Simulation summary

- one Al atom on free-standing monolayer 1H-MoS2 with two neighbouring S vacancies in the upper face: rev-vdW-DF2 on r²SCAN+rVV10 geometries (remark: not checked against measurements) barrier to pass through the sheet from where it lands (from above) 2.88 eV, barrier to pass through the sheet from where it lands (from below) 2.61 eV
- gaseous InMeF2, name: difluoro(methyl)indium: ωB97X-D3(BJ) zero-point energy 1.077 eV, lowest harmonic wavenumber 69 cm-1, highest harmonic wavenumber 3199 cm-1